According to HSE, a (111) film of CaF2 (about 9 Å thick, with Br for the outermost F) has an electron affinity χ of 2.85 eV. At the GGA-PBEsol level, a zirconium-for-tin substitution (ZrSn) in a sheet of SnSe$_2$ (1 in 12) shows an electron affinity χ of 5.49 eV. According to HSE, a 2D form of Ge4SSeTe2 (P2_1/m, no. 11) (2 layers) has an electron affinity χ of 3.64 eV. At the DFT-LDA level, the (100) face of ZrO$_2$ (P4$_2$/nmc, no. 137) (8.9 Å film) shows an electron affinity χ of 2.30 eV. In experiments on ZrO2 (phase not stated), the electron affinity is 2.4 eV. According to DFT-LDA, a sheet of WSSe (Cm) (2 layers) (remark: doubtful) has an electron affinity χ of 4.28 eV. At the DFT-LDA level, the (110) face of Na$_2$Mg$_2$SbAs (Pmma, no. 51) (9.0 Å film) shows an electron affinity χ of 3.46 eV. At the DFT-LDA level, a sheet of rhombohedral BiI$_3$ (R-3, no. 148) (2 layers) shows an electron affinity χ of 4.28 eV. At the HSE level, the (11-20) surface of In2AsSb (P3m1) (4.5 Å film) shows an electron affinity χ of 3.35 eV. At the DFT-LDA level, the (100) face of potassium chloroaurate (KAuCl4) (I4/mcm, no. 140) (7.1 Å film) shows an electron affinity χ of 5.53 eV. At the HSE06@PBE level, the (110) face of chalcopyrite LiInTe$_2$ (6.9 Å film) shows an electron affinity χ of 3.58 eV. At the r²SCAN level, the (11-20) face of Cd$_2$SeTe (P3m1, no. 156) (4.4 Å film) shows an electron affinity χ of 3.39 eV. At the GGA-PBEsol level, the (110) face of NaLaS$_2$ (I4$_1$/amd, no. 141) (4.1 Å film) shows an electron affinity χ of 2.05 eV. At the RPBE level, the (11-20) face of MgScGaO$_4$ (R3m, no. 160) (6.6 Å film) shows an electron affinity χ of 2.17 eV. According to WC, a (110) film of Y$_2$Si$_2$O$_7$ (about 11 Å thick) has an electron affinity χ of 2.10 eV. According to r²SCAN+D3(BJ), a sheet of Bi$_2$S$_3$ (R-3m, no. 166) (1 layer) has an electron affinity χ of 5.19 eV. At the PBE+D3(BJ) level, the (11-20) face of CuInSe$_2$ (P3m1, no. 156) (6.1 Å film) shows an electron affinity χ of 4.44 eV. In the lab, CuInSe2 (I-42d) shows an electron affinity of 4.6 eV.